| crystal | symmetry | system | functional | remark | result |
|---|---|---|---|---|---|
| tetragonal Ba2InNbO6 | P4/mmm | +2% biaxial strain parallel to (001) | r2SCAN meta-GGA | - | harmonic mean of the directional hole effective masses 0.672 m_0 |
| AgZn3SbO6 | R-3c | - | DFT (PBEsol) | - | harmonic mean of the directional hole effective masses 1.959 m_0 |
| monoclinic HfTiGe2O8 | Cm | - | r2SCAN meta-GGA | doubtful | harmonic mean of the directional hole effective masses 6.522 m_0 |
| hexagonal Al4N3P | P-6m2 | - | DFT (PBEsol) | doubtful: the gap is so narrow that the bands may be inverted | harmonic mean of the directional hole effective masses 0.086 m_0 |
| SnSiO4 | P21 | +1.5% uniaxial strain along [010] | DFT (PBE) | doubtful | harmonic mean of the directional hole effective masses 4.828 m_0 |
| trigonal Ga5Al3Se8 | P3m1 | -2% biaxial strain parallel to (0001) | PBEsol+D3(BJ) | - | harmonic mean of the directional hole effective masses 0.383 m_0 |
| monoclinic CdSnGe2O7 | C2 | -2.4% biaxial (001) strain at constant perpendicular cell length | r²SCAN+rVV10 | - | harmonic mean of the directional hole effective masses 2.227 m_0; E(ε) − E(0) 15.45 meV atom⁻¹; mean in-plane stress (negative in compression) -7.660 GPa |
| inverse spinel MgGa2O4 | Imma | ε_[001] = +1.5%, uniaxial | DFT (PBEsol) | doubtful: the differences between the cells may be largely numerical noise or rounding | harmonic mean of the directional hole effective masses 0.859 m_0 |
| rhombohedral Na2SnWO6 | R-3 | - | DFT (PBE) | - | harmonic mean of the directional hole effective masses 3.309 m_0 |
| rhombohedral K2TaNbO6 | R3m | - | PW91 | doubtful | harmonic mean of the directional hole effective masses 1.494 m_0 |
| trigonal SnSi5C6 | P3m1 | +1.5% biaxial strain parallel to (0001) | DFT (PBE) | - | harmonic mean of the directional hole effective masses 0.628 m_0; E(ε) − E(0) 7.665 meV atom⁻¹; mean in-plane stress (negative in compression) 7.039 GPa |
| SrCaZr2O6 | Pmm2 | - | DFT (PBEsol) | doubtful | harmonic mean of the directional hole effective masses 1.797 m_0 |